{"compound": "clean hexagonal La₂O₃(0001)", "system": "O atom (bonded to C; O-C 1.14 Å) of intact adsorbed Mo(CO)6, surface coverage 0.83 nm⁻²", "method": "r2SCAN ΔSCF on r2SCAN+rVV10 geometries", "remark": "its lab check passed, but had no case like this; the substrate's O line converged slowly; a bond of the surface opens", "initial-state O 1s chemical shift referenced to the substrate signal [eV]": 3.84}